DFT results

We ran HSE06 on r2SCAN geometries on the intrinsic stacking fault on (111) in a random zinc-blende Cd0.5Zn0.5Te alloy (without segregation) (remark: the same calculation in r2SCAN missed its lab check) and found that its fault energy is 12.0 mJ/m².

When the I$_2$ stacking fault on (0001) in AlN [#186] (with 2×10²⁰ free holes per cm³) is calculated with DFT (r2SCAN) (remark: not checked against measurements), the fault energy per unit area is 209 mJ/m².

We ran DFT (r2SCAN) on the I$_2$ stacking fault on (0001) in GaP [#186] and found that its fault energy per unit area is -52.1 mJ/m² and its unrelaxed fault energy is -50.2 mJ/m².

We ran PBEsol on r2SCAN geometries on the antiphase boundary on (110) in CdTe [F-43m] (after sliding sideways from the ideal structure, with 10×10²⁰ free electrons per cm³) (remark: not checked against measurements) and found that its fault energy per unit area is 643 mJ/m².

We ran DFT (r2SCAN) on the (3,1) single Shockley-type stacking fault on (0001) in SiC [#186] (4H polytype, Zhdanov numbers counted towards the Si face, with 10×10²⁰ free electrons per cm³) (remark: not checked against measurements) and found that its fault energy per unit area is -38.6 mJ/m².

We ran DFT (r2SCAN) on the shifted antiphase boundary on (110) in BN [F-43m] (after sliding sideways from the ideal structure) (remark: not checked against measurements) and found that its fault energy per unit area is 3022 mJ/m².

When the I1 stacking fault on (0001) in Ru [P63/mmc] (under 2% tensile biaxial strain in the plane) is calculated with RPBE on r2SCAN geometries (remark: not checked against measurements), the fault energy per unit area is 338 mJ/m².

We ran HSE06 on r2SCAN geometries on the (111) intrinsic stacking fault in InAs [#216] (under 3% compressive strain along the plane's normal, counting the work against that constant stress) (remark: not checked against measurements; the cell has little or no gap) and found that its fault energy per unit area is 34.0 mJ/m².

We ran RPBE on r2SCAN geometries on the (111) intrinsic stacking fault in Cu [#225] (in a short supercell) (remark: the same calculation in r2SCAN missed its lab check on alloys) and found that its fault energy per unit area is 36.2 mJ/m².

We ran DFT (r2SCAN) on the (11$\bar{2}$0) prismatic stacking fault in InN [#186] (with a shift of 1/2[1-101]) (remark: not checked against measurements) and found that its fault energy per unit area is 660 mJ/m².

When the (10$\bar{1}$0) IDB* in GaN [#186] is calculated with LDA on r2SCAN geometries (remark: not checked against measurements), the fault energy per unit area is 351 mJ/m².

When the intrinsic (111) fault in a sphalerite-structure GaAs$_{0.5}$P$_{0.5}$ random alloy (without segregation) is calculated with DFT (r2SCAN) (remark: this method missed its lab check), the fault energy is 47.5 mJ/m².

We ran PBEsol on r2SCAN geometries on the (111) intrinsic stacking fault in ZnSe [#216] (under 3% compressive strain along the plane's normal, counting the work against that constant stress) (remark: not checked against measurements) and found that its fault energy per unit area is 29.2 mJ/m².

We ran DFT (r2SCAN) on the intrinsic stacking fault on (111) in a random zinc-blende In0.5Ga0.5P alloy (without segregation) (remark: this method missed its lab check) and found that its fault energy is 27.3 mJ/m².

When the antiphase boundary with (110) as its boundary plane in BAs [#216] (after sliding sideways from the ideal structure, with 10×10²⁰ free holes per cm³) is calculated with DFT (r2SCAN) (remark: not checked against measurements), the fault energy per unit area is 306 mJ/m².

When the antiphase boundary with (110) as its boundary plane in AlSb [#216] (after sliding sideways from the ideal structure) is calculated with PBEsol on r2SCAN geometries (remark: not checked against measurements), the fault energy per unit area is 394 mJ/m².